DFT results

compound; space group; system; theory; result
zinc-blende GaP; F-43m; Hf on Ga's site, charge -1, spin 1, about C3v symmetry; HSE06; "integrated spin density summed over all Ga sites 0.46 electrons; integrated spin density summed over all Hf sites 0.94 electrons; integrated spin density summed over all P sites 0.60 electrons"
InGaZnO4; P2/m, No. 10; Mg-Li pair (Mg_Zn–Li_Zn), Ga and Zn ordered in rows, charge +1, spin 1, about Cs symmetry; r2SCAN on HSE06 geometries; "integrated spin density summed over all Ga sites -0.03 electrons; integrated spin density summed over all In sites -0.01 electrons; integrated spin density summed over all Li sites -0.01 electrons; integrated spin density summed over all Mg sites 0.00 electrons; integrated spin density summed over all O sites 2.02 electrons; integrated spin density summed over all Zn sites 0.03 electrons"